{"compound": "Si: silicon with 1 C, 1 F and 1 H added, and 3 Si removed, in charge state −1, structure c8541a", "method": "r2SCAN", "energy referenced to the starting point [eV]": -0.60}
{"compound": "Y2Zr4Mo9Re3", "space_group": "#164", "system": "(0001) slab, same orientation, cut at a different position", "method": "PBE", "surface formation energy [J/m²]": 2.08}
{"compound": "PdNb2Se6", "space_group": "#12", "method": "r2SCAN+rVV10", "magnetic moment per atom [Bohr magnetons per atom]": 0.00}
{"compound": "Zr4AuN2", "space_group": "I4/mmm", "method": "r2SCAN", "γ (most stable face and termination) [J/m²]": 1.18, "work function ϕ of the energetically favoured termination of the easiest-to-form crystal face [eV]": 1.91}
{"compound": "Li2BeCl4", "space_group": "#227", "method": "evGW0", "theoretical E_g [eV]": 9.31}
{"compound": "AgCuHgI4", "space_group": "#82", "method": "r2SCAN", "formation energy [eV atom⁻¹]": -0.31}
{"compound": "Si-doped AlGaN (80% Al, [Si] = 10^19.5 cm⁻³) grown at 900 °C with Δμ(N) = −1 eV", "method": "VASP (PBEsol, Makov-Payne)", "log10 electron carrier concentration (cm^-3)": 18.66, "donor chemical potential relative to saturation [eV]": 0.370}
{"compound": "LiRu2Ge2", "space_group": "#38", "method": "r2SCAN", "magnetic moment per atom [Bohr magnetons per atom]": 0.00}